| compound | case | method | remark | ¹¹⁵In quadrupolar coupling constant C_Q [MHz] | EFG asymmetry parameter η |
|---|---|---|---|---|---|
| low-density amorphous structure of InGaZnO4 at 5.53 grams per cubic centimetre | In atom (bonded to 6 O; 2.72 Å from the defect) at interstitial H (charge +1; as a hydroxyl; nearest metals Ga at 2.4 Å, In at 2.7 Å, Ga at 2.8 Å, Zn at 2.9 Å and Ga at 2.9 Å) | r2SCAN meta-GGA | such values missed their lab check, which had only other elements; a learned potential made the glass; the sign means little, as η is near 1 | 134 | 0.93 |